crystal & symmetry & method & distance to the next valence band [eV] \\
\hline
CsCeCuS3 & Cmcm & r²SCAN+rVV10 & 0.00 \\
TlBa4SbO8 & Cmmm & DFT (r2SCAN) & 0.21 \\
silver aluminum sulfide (AgAlS2) & R3m & DFT (r2SCAN) & 0.00 \\
strontium magnesium molybdate (Sr2MgMoO6) & Fm-3m & DFT (r2SCAN) & 0.00 \\